Calculated properties

[r2SCAN+rVV10] K2LaUTe4 [P2/m]: E_VBM − E_VBM(opposite spin) = 1.49 eV, energy of the other spin channel's band edge above the conduction band minimum = 0.22 eV
[r²SCAN] RbGd(SO4)2·H2O [P21/c]: E_VBM − E_VBM(opposite spin) = 0.01 eV, energy of the other spin channel's band edge above the conduction band minimum = 1.46 eV
[r2SCAN+U] CaNi2O4 [P2/c]: E_VBM − E_VBM(opposite spin) = 0.08 eV, energy of the other spin channel's band edge above the conduction band minimum = 0.26 eV
[r2SCAN+U] NaUBrCl4 [C2/m]: E_VBM − E_VBM(opposite spin) = 1.08 eV, energy of the other spin channel's band edge above the conduction band minimum = 0.97 eV
[r2SCAN+rVV10] Tl4CeY3Se8 [R-3m]: E_VBM − E_VBM(opposite spin) = 0.47 eV, energy of the other spin channel's band edge above the conduction band minimum = 0.13 eV
[r2SCAN+U] VPO4·2H2O [P21/c]: E_VBM − E_VBM(opposite spin) = 1.92 eV, energy of the other spin channel's band edge above the conduction band minimum = 1.30 eV
[r²SCAN] NaAg(CO3)2 [R-3]: E_VBM − E_VBM(opposite spin) = 0.14 eV, energy of the other spin channel's band edge above the conduction band minimum = 4.90 eV
[r²SCAN] LiCuPu2O2Se2 [P-4m2]: E_VBM − E_VBM(opposite spin) = 1.01 eV, energy of the other spin channel's band edge above the conduction band minimum = 1.09 eV